First-principles data

Crystal	Method	Remark	log10 of the rate constant of the forward reaction in s⁻¹ at 200 °C	log10 of the rate constant of the forward reaction in s⁻¹ at 300 °C	log10 of the rate constant of the forward reaction in s⁻¹ at 400 °C	Base-10 logarithm of the per-site reverse rate constant in s⁻¹ at 300 °C and unit coverages
reaction Ti(HN(CH3)2)(NH2)(Cp)* → Ti(NH2)(Cp)* + HN(CH3)2* on N/Ti-terminated TiN(100)	harmonic transition-state theory on rev-vdW-DF2	this method missed its lab check on barriers	11.3	11.7	12.0	7.3